Calculated properties

* Ti4GaGeN2 (P-6m2, No. 187), Pb_Ga, substitution level 1/4: LDA DOS within ~0.4 eV of EF 0.532 states/eV per atom
* AuCuSnBi (P3m1, No. 156), (11-20) facet, 4.4 Å thick: r²SCAN average nearest-neighbor distance 2.584 Å, slab thickness between the outermost nuclei 2.737 Å, minimum distance between any two atoms 2.548 Å
* YF3 (P-3c1, No. 165), Ca_Y, substitution level 1/6: GGA-PBEsol net magnetic moment of the simulation cell (spin only) 0.955 μ_B, highest spin magnetic moment among all atomic sites 0.090 μ_B
* TiVMo2N4 (P3m1, No. 156): GGA-PBEsol (remark: without LO-TO splitting) highest phonon wavenumber at q = 0 (without LO–TO splitting) 637 cm⁻¹
* InGaZnO4 (R3m, No. 160), Sc_Zn, substitution level 1/4: r²SCAN a-axis lattice constant 3.338 Å, c lattice constant 25.98 Å, mean dopant–neighbour distance over the 4 closest atoms 2.011 Å, volume change per atom 2.530 %
* Rb2Bi2O5 (P1, No. 1): GGA-PBEsol (remark: doubtful: the cells may differ in a second way, such as a distortion that only some of them made, so their differences needn't come from the stated change) ε(0) 10.9
* TlInTiF6 (Cm, No. 8), (010) facet, 9.1 Å thick: HISS theoretical lowest direct bandgap 4.021 eV
* InAu2Sb (Pmmn, No. 59), (100) facet, 8.8 Å thick: r²SCAN+rVV10 (remark: doubtful: it includes the strain energy of another functional's geometry) surface energy σ 0.88 J/m2
* rhombohedral BaBiO3, Mo_Bi (site 2 of 2), substitution level 1/6: r²SCAN+rVV10 (remark: doubtful: it includes the strain energy of another functional's geometry) ΔE_sub -4.40 eV
* ordered Cd0.8Zn0.2S0.2Se0.8 (R3m, No. 160), S_i (q = 0), 30-atom cell, μi = μi(pure element): SevenNet-l3i5 (machine-learned potential) formation energy 1.20 eV
* Sc6IrAg5 (C2/m), neutral Ir-on-Ag antisite (site 2 of 3), 36-atom cell, from the pure elements: HSE (remark: doubtful: it includes the strain energy of another functional's geometry) formation energy -1.95 eV
* HgZn2S2Se (P3m1): r²SCAN0 theoretical width of the largest electronic gap close to EF 2.530 eV, theoretical highest occupied to lowest unoccupied eigenvalue gap 2.530 eV
* La2CoNiN (P4/mmm, No. 123): GGA-PBEsol a-axis lattice constant 5.117 Å, c lattice constant 3.508 Å, D_calc 7.403 g cm⁻³, average nearest-neighbor distance 2.345 Å, mean separation ⟨d⟩ between lanthanum and its 2 closest neighbors 2.558 Å
* Ba2CdP2 (Cmc2_1, No. 36), (110) facet, 12.9 Å thick: GAM E_vac − E_CBM 1.86 eV
* Si4As3NO2 (P1, No. 1): HSE mean separation ⟨d⟩ between arsenic and its 3 closest neighbors 2.338 Å
* SrMgAu2Ga2 (P-3m1, No. 164), (10-10) facet, 15.4 Å thick: r²SCAN surface energy σ 1.16 J/m2
* Mg2Si3O8 (C2/m, No. 12), (110) facet, 14.2 Å thick: optB88-vdW E_vac − E_CBM 3.40 eV
* NiSiO3 (C2/c), (001) surface, 4.9 Å film: HSE (remark: doubtful: the cells may differ in a second way, such as a distortion that only some of them made, so their differences needn't come from the stated change) E_vac − E_CBM 3.99 eV
* CoCl3 (R-3, No. 148), two-dimensional crystal, 3-layer-thick film: rev-vdW-DF2 cleavage energy Ecl 0.25 J/m2
* ZrCu3 (C2/m, No. 12), Cu_Zr (q = 0) (20-fold site), cell size N_atoms = 36: r²SCAN DOS within ~0.4 eV of EF 0.760 states/eV per atom
* Mg2YAs2 (P-3m1, No. 164), (0001) facet, 13.7 Å thick: optB88-vdW (remark: doubtful: it includes the strain energy of another functional's geometry) surface energy σ 0.72 J/m2
* K4Mg4As2BiSb (I4mm, No. 107): optB86b-vdW (remark: doubtful) hole effective mass mh* harmonically averaged over directions 0.531 m_e
* Fe9PtNi2 (P4/mmm), Al substituting for Fe (next to 8 Fe), 1 in 18: r²SCAN (remark: doubtful: the cells may differ in a second way, such as a distortion that only some of them made, so their differences needn't come from the stated change) net magnetic moment of the simulation cell (spin only) 49.59 μ_B
* KGdTe2 (R-3m, No. 166), H_i (q = 0), cell size N_atoms = 28: GGA-PBEsol net magnetic moment of the simulation cell (spin only) 48 μ_B, highest spin magnetic moment among all atomic sites 6.940 μ_B
* Ti2MoSb (P4/mmm), (110) surface, 7.2 Å film: HSE DOS within ~0.2 eV of EF 0.594 states/eV per atom
* SrMg7Al5 (Cm, No. 8), Vac_Mg (q = 0) (next to 5 Al, 5 Mg and 2 Sr), cell size N_atoms = 26: r²SCAN DOS within ~0.4 eV of EF 0.386 states/eV per atom
* Pt5B2 (C2/c, No. 15), (110) facet, 9.0 Å thick: r²SCAN average nearest-neighbor distance 2.092 Å, slab thickness between the outermost nuclei 7.534 Å, minimum distance between any two atoms 2.015 Å
* MoP (P6_3/mmc, No. 194), Mo_P (q = 0), +1% biaxial strain in the (0001) plane, 36-atom supercell: GGA-PBEsol DOS within ~0.4 eV of EF 0.463 states/eV per atom
* SrB2C2 (I4/mcm, No. 140), (100) facet, 10.8 Å thick: PET-OMAD-S (machine-learned potential) surface energy σ 2.30 J/m2
* CaSi3 (I4/mmm, No. 139), Sc_Ca (17-fold site), substitution level 1/16: HSE DOS within ~0.4 eV of EF 0.283 states/eV per atom
* Ti2Ni (I4/mmm, No. 139), (001) facet, 14.4 Å thick: r²SCAN+rVV10 DOS within ~0.2 eV of EF 0.914 states/eV per atom, DOS spin polarization near EF 19.60 %, highest spin magnetic moment among all atomic sites 1.234 μ_B
* Hf2STe3 (Pm): r²SCAN+D3(BJ) DOS within ~0.4 eV of EF 0.148 states/eV per atom